Computed values

ωB97M-V//r2SCAN+rVV10 with a CCSD(T) cluster correction predicts that the reaction O-SiH2I* + H2O + H2O → O-SiH2(OH)* + HI + H2O (co-reactant's ligand exchange; following O-H* + SiH2I2 → O-SiH2I* + HI; the grafted Si is bonded to one O of the surface) on α-cristobalite SiO2(101) with 4.9 single silanols per nm² (1.63 nm² cell) (remark: not checked against measurements) has a joint adsorption energy of the two molecules in the pre-reaction state, bound if negative of -1.19 eV, an E_rxn (separated products vs. separated reactants) of -0.11 eV, an energy of the adsorbed products relative to the separated reactants, before desorption of -1.12 eV and a desorption energy E_des of both volatile products of 1.01 eV.

ωB97M-V//r2SCAN+rVV10 predicts that the etch step (*Si)SiH2(OH) + HF(g) + H2O(g) → *SiH + H2O(g) + SiH2F(OH)(g) (HF breaking the last Si-Si back bond, with H2O as the proton's relay) on Si(111) with one H bonded to every outermost Si atom (1.15 nm² supercell) (remark: not checked against measurements) has a ΔE_co-ads of the two molecules prior to reaction (negative means binding) of -0.88 eV, a reaction energy at infinite separation of both reactants and products of -1.31 eV, a ΔE from separated reactants to adsorbed products, prior to desorption of -1.74 eV and a desorption energy (E_des) of both product molecules of 0.43 eV.

HSE06-D3(BJ)//r2SCAN+rVV10 predicts that the etch step (*Si)2SiF2 + HF(g) + H2O(g) → (*Si)SiF3 + *SiH + H2O(g) (HF breaking the Si-Si back bond, with H2O as the proton's relay; once the site has reacted with 1 HF) on hydrogen-passivated Si0.5Ge0.5(100)-2×1 surface with a single H bonded to every dimer atom (reacting Si initially bonded to two F (1.60, 1.61 Å) and two Si (2.34, 2.35 Å), breaking the 2.35 Å bond, cell area 1.22 nm²) (remark: not checked against measurements; one random arrangement of the alloy) has a pre-reaction coadsorption energy of the two molecules (negative values indicate binding) of -0.78 eV, an energy of reaction for infinitely separated reactants and products of -1.08 eV, a reaction energy before product desorption (relative to isolated reactants) of -1.20 eV and a desorption energy of the gas-phase product of 0.12 eV.

HSE06-D3(BJ)//r2SCAN+rVV10 predicts that the etch step (*Ge)3GeH + HF(g) + H2O(g) → (*Ge)3GeF + H2(g) + H2O(g) (HF replacing H, with H2O as the proton's relay) on hydrogen-terminated germanium (111) with one Ge-H bond per top-layer atom (cell area 1.25 nm²) (remark: not checked against measurements) has a pre-reaction coadsorption energy of the two molecules (negative values indicate binding) of -0.63 eV, an energy of reaction for infinitely separated reactants and products of -0.22 eV, a reaction energy before product desorption (relative to isolated reactants) of -0.59 eV and a combined desorption energy of the two volatile products of 0.36 eV.

r2SCAN+rVV10 predicts that the etch step (*N)2(*NH)SiCl + HF(g) + NH3(g) → (*N)2(*NH)SiF + HCl(g) + NH3(g) (HF replacing Cl, with NH3 as the proton's relay) on β-Si3N4(0001) with 6.0 Cl and 6.0 NH per nm² (1.50 nm² cell) (remark: not checked against measurements) has a pre-reaction coadsorption energy of the two molecules (negative values indicate binding) of -1.05 eV and an energy of reaction for infinitely separated reactants and products of -0.63 eV.

r2SCAN+rVV10 predicts that the etch step *Al + *NH2 + HCl(g) + H2O(g) → *Al-Cl + H2O(g) + NH3(g) (HCl turning NH2 into NH3, with H2O as the proton's relay) on AlN(0001), with NH2 on three in four of the top Al atoms and NH3 on the rest (1.00 nm² cell) (remark: not checked against measurements; the polar slab has an unscreened field) has a ΔE_co-ads of the two molecules prior to reaction (negative means binding) of -0.92 eV, a reaction energy at infinite separation of both reactants and products of -1.10 eV, a ΔE from separated reactants to adsorbed products, prior to desorption of -1.80 eV and a desorption energy (E_des) of both product molecules of 0.70 eV.

rev-vdW-DF2//r2SCAN+rVV10 gives the etch step *Zn + *OH + HF(g) + H2O(g) → *Zn-F + H2O(g) + H2O(g) (HF turning OH into H2O, with H2O as the proton's relay, with its F going to Zn) on a-InGaZnO4 surface, OH coverage 6.9 nm⁻² (1.16 nm² supercell) (remark: not checked against measurements; one patch of a glass that a learned potential made; the surface is metastable, as it has a lower form) a ΔE_co-ads of the two molecules prior to reaction (negative means binding) of -1.75 eV, a reaction energy at infinite separation of both reactants and products of 0.71 eV, an energy of the separated products relative to the separated reactants, at the most favourable site found of -0.27 eV and a ΔE from separated reactants to adsorbed products, prior to desorption of -1.51 eV.

r2SCAN+rVV10 predicts that the etch step (*C)3SiH + HF(g) + H2O(g) → (*C)3SiF + H2(g) + H2O(g) (HF replacing H, with H2O as the proton's relay) on 4H-SiC(0001), with one H on each top Si atom (0.98 nm² cell) (remark: not checked against measurements; on the hexagonally stacked one of this polytype's two terraces) has a pre-reaction coadsorption energy of the two molecules (negative values indicate binding) of -0.66 eV, an energy of reaction for infinitely separated reactants and products of -1.39 eV, a reaction energy before product desorption (relative to isolated reactants) of -1.62 eV and a combined desorption energy of the two volatile products of 0.24 eV.